Computed values

α-cristobalite SiO2(101) slab with a surface concentration of 4.9 F atoms per nm², ligand transfer F* + CH3OH → OCH3* + HF, which hands OCH3 to a top Si atom (originally bonded to 3 O and 1 F), surface area of 1.63 nm² per cell; ωB97M-V//r²SCAN+rVV10 (remark: not checked against measurements); adsorption energy E_ads prior to reaction, with negative values for exothermic adsorption -0.43 eV; ΔE_r from isolated reactants to desorbed products 0.22 eV; energy of reaction from the isolated reactants to the adsorbed products, without desorption -0.06 eV; E_des of the gaseous product 0.28 eV